First-principles data

## amorphous oxide of In and Zn in the atomic ratio 5:1, O atom (bonded to 3 In at 2.05 to 2.14 Å), quenched structure 2, no defects
r2SCAN results
remark: such values missed their lab check; a learned potential made the glass
quadrupole coupling C_Q of ¹⁷O: 5.13 MHz
field-gradient asymmetry η: 0.26

## amorphous oxide of In and Ga in the atomic ratio 1:1, O atom (neighbours Ga at 1.83 Å (which has 4 O), In at 2.05 Å (5 O), In at 2.19 Å (6 O); 2.9 Å from the defect) at an O vacancy (charge 0; the missing O was bonded to 3 In; nearest metals In at 1.7 Å, In at 1.9 Å, In at 2.6 Å, Ga at 3.4 Å and Ga at 3.5 Å)
HSE06 ΔSCF on r2SCAN geometries results
remark: not checked against measurements; a learned potential made the glass
core-level O 1s binding-energy shift (relative to its element's mean in the defect-free film): -0.22 eV

## Pca2_1 Hf₀.₅Zr₀.₅O₂(111) ferroelectric capacitor with Au(111) electrodes under short-circuit boundary conditions, ordered alloy, 6 cation layers thick, Au (fcc) strained to the film's in-plane lattice, single-domain state, abrupt interfaces, polarization zero at cubic fluorite, layer 1 on the negative bound-charge side
r2SCAN+rVV10 results
remark: not checked against measurements; the electrode is strained by up to 7.2%; an electrode reconstructed
out-of-plane polar cation-anion offset in cation plane 1: 0.14 Å
out-of-plane polar cation-anion offset in cation plane 2: 0.15 Å
out-of-plane polar cation-anion offset in cation plane 3: 0.15 Å
out-of-plane polar cation-anion offset in cation plane 4: 0.15 Å
out-of-plane polar cation-anion offset in cation plane 5: 0.15 Å
out-of-plane polar cation-anion offset in cation plane 6: 0.17 Å

## SiHCl₃/Ir(111), clean surface, coverage 0.98 per nm², reacted: split into SiCl2 (on Ir), H (on Ir) and Cl (on Ir), 1 Si-H and 1 Si-Cl bonds opened
vdW-DF2 results
remark: the same calculation in r2SCAN+rVV10 missed its lab check; other products may be lower
reactive adsorption energy from the gas (negative if exothermic): -1.29 eV

## orthorhombic ZrIr (Cmcm), geometry optimized at the r²SCAN level, axis convention a < c < b
HSE06 + Boltzmann transport with a constant mean free path results
remark: not checked against measurements
transverse orbital magnetoresistance Δρ/ρ (averaged over three axes, with field times mean free path at 100 T nm): 1.5 %
transverse orbital magnetoresistance Δρ/ρ (averaged over three axes, with field times mean free path at 1000 T nm): 49 %
longitudinal orbital magnetoresistance Δρ/ρ (averaged over three axes, with field times mean free path at 100 T nm): 0.48 %
longitudinal orbital magnetoresistance Δρ/ρ (averaged over three axes, with field times mean free path at 1000 T nm): 7.2 %

## interstitial H₂ molecule in a-InZnO with In:Zn = 1:3, averaged over sites bordering voids
HISS results
remark: a learned potential made the glass; not checked against measurements
lowest single-hop barrier (charge 0, from H2 to one H on metal and a hydroxyl): 0.43 eV
lowest single-hop barrier (charge 0, H2 moves to another place): 0.90 eV

## m-ZrO₂, La_{Zr}, charge 0, spin 1/2, about C1 symmetry, nucleus: Zr with 7 O at 2.04 to 2.26 Å, 3.18 Å from the atom with the most spin
HSE06 results
remark: a lower, rearranged state exists
quadrupole coupling eQVzz/h of ⁹¹Zr: -21.8 MHz
field-gradient asymmetry η: 0.59
net spin on the atom (in its Voronoi cell): -0.004 electrons
net s spin on the atom (in its PAW sphere): -0.001 electrons
net d spin on the atom (in its PAW sphere): -0.003 electrons

## ZnO in the flat-layer P6_3/mmc-type hexagonal structure (planarity imposed), with Li on 16.7% and B on 16.7% of cation sites, fully relaxed Zn₃₂Li₈B₈O₄₈ supercell, one special quasi-random structure
r2SCAN+rVV10 results
effective coordination number of O: 2.6
mean bond length of O: 1.693 Å